Computed values

- celestine (SrSO<sub>4</sub>) in Pnma, #62: HSEsol (remark: of the electrons alone, at long wavelengths) refraction index 1.63, birefringence 0.0105 [experimental value: refractive index = 1.622 (celestine), size of the birefringence = 0.009 (celestine, at 589 nm, gamma minus alpha)]
- cubic Bi<sub>4</sub>Si<sub>3</sub>O<sub>12</sub> in I-43d, #220: RPBE (remark: of the electrons alone, at long wavelengths) refraction index 2.01, birefringence 0.000 [experimental value: refractive index = 2.05 (eulytine, at 589 nm)]